Simulation summary

Calculations on Cu1 Lu1 O3 (space group Pbcm) with HSE yield an absorption edge at α = 10 μm⁻¹ of 2.860 eV, a reflectivity at 589 nm of 22.19 %, a refractive index at a wavelength of 589 nm of 2.781, an imaginary part of the refractive index at 589 nm of 0.000, a refractive index at a wavelength of 193 nm of 1.546 and an imaginary part of the refractive index at 193 nm of 0.537.

Calculations on C2 Pb1 Si2 (space group R3m) with LDA (VWN) yield a N(E) within ~0.2 eV of E_F of 0.205 states/eV per atom.

Calculations on Cu2 S4 Sn1 Zn1 (space group I4̄2m) (+0.75% [110] uniaxial strain) with HSE yield an a-axis length of 5.444 Å, a unit-cell parameter c of 10.88 Å, a theoretical density of 4.524 g/cc, an average distance from each atom to its closest neighbor of 2.341 Å, a minimum first-shell distance around S of 2.324 Å and a longest S–X distance (X = first-shell neighbor) of 2.420 Å. In the lab, unstrained Cu2 S4 Sn1 Zn1 (kesterite, I-42m) shows a = 5.427, c = 10.848 Å (powder, X-ray diffraction) and a density of 4.54 g/cm³ (powder, measured density, not X-ray, direct density measurement).

Calculations on Co1 Ni1 Si2 (space group Pmc2₁) with LDA yield a N(E) within ~0.2 eV of E_F of 0.333 states/eV per atom.

Calculations on Ca1 Pb2 Te3 (space group Immm) with r²SCAN yield a theoretical density of 6.756 g/cc, an average distance from each atom to its closest neighbor of 3.229 Å, an a-axis length of 4.590 Å, a b-axis lattice constant of 6.492 Å, a unit-cell parameter c of 13.81 Å and a mean distance d_avg of the 6 nearest atoms from the Pb site of 3.262 Å.

With HSE, we obtain for LaPd5 (space group F-43m) (on the lattice of LaCu5) a computed energy gap of 0.00 eV.

With vdW-DF3-opt1, we obtain for BeHg3S4 (space group P-43m) (+2.4% biaxial strain in the (001) plane, other dimensions held) a computed minimum vertical band gap of 0.296 eV.

With MACE-MPA-0 (machine-learned potential), we obtain for Ba3 Cu2 O5 S2 Sc2 (space group I4/mmm) (ε_biax = -0.5% in the (110) plane) an average volume per atom of 16.9 A^3/atom.

With r²SCAN, we obtain for Hf2 Ta1 W6 (space group C2/m) a mean distance d_avg of the 14 nearest atoms from the Hf site of 2.998 Å.

Calculations on TiNBr (space group R-3m) (on the lattice of ZrNBr) with LDA (remark: doubtful: the result may have an error that comes from the set-up or the analysis) yield a second-order elastic constant C13 of -5.36 GPa.

With r²SCAN, we obtain for Ca2 N2 Ni1 (space group C2/m) a N(E) within ~0.2 eV of E_F of 0.247 states/eV per atom.

With r²SCAN, we obtain for Fe1 In5 Yb1 (space group P4/mmm) (remark: not the ground state) an average volume per atom of 23.0 A^3/atom.